Computed values

We ran Tersoff (force field) on wurtzite gallium nitride (No. 186) (ε_biax = +1% in the (0001) plane) and found that its E_strain is 2.970 meV per atom and its half-trace of the in-plane stress tensor (compression negative) is 4.125 GPa.
When rhombohedral ordered PbS₀.₅Se₀.₅ (No. 166) (uniaxial ε_[0001] = +4.5%, ε_⊥ = 0) is calculated with DFT (PBE), the E_strain is 12.52 meV per atom and the stress along the uniaxial loading direction (positive for tension) is 3.186 GPa.
When TlO4Cl (F-43m) (-1.5% biaxial strain in the (001) plane) is calculated with PET-OMAD-S (machine-learned potential), the E_strain is 0.685 meV per atom and the half-trace of the in-plane stress tensor (compression negative) is -0.414 GPa.
We ran DFT (r2SCAN) on rhombohedral ordered Cd₀.₅Zn₀.₅O (No. 160) (applied [112̄0]–[0001] shear of +3.38%) (remark: doubtful: it includes the strain energy of another functional's geometry) and found that its E_strain is 0.786 meV per atom.